Simulation summary

* rhombohedral AlN (aluminum nitride) (space group R3m, #160): r2SCAN meta-GGA elastic constant (C11) 406 GPa, elastic constant (C12) 144 GPa, elastic constant (C13) 88.0 GPa, elastic constant (C33) 443 GPa, elastic constant (C44) 117 GPa, elastic constant (C14) 11.9 GPa
* monoclinic C$_{2}$H$_{8}$N$_{2}$O$_{7}$V$_{2}$Zn$_{2}$ (space group P2$_{1}$, #4): r2SCAN+U+rVV10 electrons per atom (filled shells, V 3d) 2.9, band centre from the valence band top (filled shells, V 3d) -3.12 eV, electrons per atom (filled shells, C 2p) 2.9, band centre from the valence band top (filled shells, C 2p) -4.52 eV, electrons per atom (filled shells, O 2p) 4.9, band centre from the valence band top (filled shells, O 2p) -2.27 eV
* rhombohedral SrCeP$_{2}$ (space group R$\bar{3}$m, #166): HSE06 hybrid DFT calculated least direct gap 1.45 eV, calculated band gap with spin-orbit coupling 1.12 eV
* monoclinic Zr$_{2}$Cr$_{2}$Si$_{2}$C (space group C2/m, #12): r2SCAN meta-GGA electrons per atom (filled shells, C 2p) 3.2, band centre from the Fermi level (filled shells, C 2p) -3.97 eV
* tetragonal Cu$_{7}$Ag (space group I4/mmm, #139): r2SCAN meta-GGA shear modulus 49.6 GPa, Young's modulus 134 GPa, Poisson ratio 0.35, density 9.41 g/cm³, hydrostatic bulk modulus 152 GPa, universal anisotropy index 1.8
* Ag(AsF6)F (space group Pnma): r2SCAN meta-GGA field gradient Vzz (Ag) 18.3 ×10²¹ V/m², field gradient's asymmetry (Ag) 0.18, field gradient Vzz (As) -3.10 ×10²¹ V/m², field gradient's asymmetry (As) 0.10, quadrupole coupling size (As) 23.3 MHz, highest NQR line (As) 11.7 MHz
* Zr2Zn15Al2 (space group R-3m): r2SCAN meta-GGA reflectance (450 nm) 60 %, reflectance (550 nm) 57 %, reflectance (633 nm) 58 %, reflectance (650 nm) 58 %
* tetragonal BeGa$_{2}$Te$_{4}$ (space group I$\bar{4}$, #82): HSE06 hybrid DFT calculated band gap 1.58 eV